In3Ga2P2Sb3 [R3m], (11-20) surface, 8.6 Å film by hybrid DFT (HSE06) → ionization potential 5.12 eV
CrAu12In3 [P4/mmm] by WC → density of states within about 0.4 eV of the Fermi level 0.366 states/eV per atom, spin polarisation near the Fermi level -0.05 %, largest spin moment on one atom 3.829 μB
Cu2RhSe4 (copper rhodium selenide) [No. 10], N_i^{0}, vs. pure elements, 28 atoms/cell by DFT (r2SCAN) → formation energy 2.60 eV
K3NaMo2O8 (potassium sodium molybdenum oxide) [No. 164], F_i^{0}, calculated in a cell of 42 atoms by MS0 (remark: doubtful) → computed widest gap near the Fermi level 2.273 eV
chalcopyrite zinc tin diphosphide, Sc_Zn, site fraction 1/10 by DFT (r2SCAN) → lattice constant a 5.688 Å, lattice constant c 11.38 Å, mean distance from the doped site to its 4 nearest neighbours 2.542 Å, change in volume per atom 1.850 %
intermetallic IrRh6Zn [No. 123], V_Zn^{0}, calculated in a cell of 32 atoms by hybrid DFT (HSE06) → density of states within about 0.4 eV of the Fermi level 0.698 states/eV per atom
(100) ordered In0.2Ga0.8Sb surface [No. 44], 6.6 Å thick film by SevenNet-l3i5 (machine-learned potential) → surface energy 0.35 J/m2
CaCoMnGe2 (calcium cobalt manganese germanide) [No. 119], (100)-oriented surface, 5.9 Å thick film by DFT (PBEsol) → mean distance to the nearest neighbour 2.456 Å, distance between the film's outermost nuclei 4.277 Å, shortest distance between two atoms 2.252 Å
Cs2NiP2S6 [P21/c], Ba substituting for Cs, 1 in 8 by DFT (r2SCAN) → lattice constant a 6.001 Å, lattice constant b 12.61 Å, lattice constant c 9.528 Å, mean distance from the doped site to its 17 nearest neighbours 3.766 Å, change in volume per atom -1.732 %
MnAgIn2Te4 (manganese silver indium telluride) [No. 121], Hg_In, site fraction 1/8 by DFT (PBEsol) → lattice constant a 6.453 Å, lattice constant c 12.59 Å, mean distance from the doped site to its 4 nearest neighbours 2.833 Å, change in volume per atom -0.466 %
Pb4SeTe2S [Cmmm] by SevenNet-0 (machine-learned potential) → bulk modulus 37 GPa
SnGeSe4 [P-42c], (101) surface, 10.1 Å film by hybrid DFT (HSE06) → mean distance to the nearest neighbour 2.402 Å, distance between the film's outermost nuclei 9.933 Å, shortest distance between two atoms 2.352 Å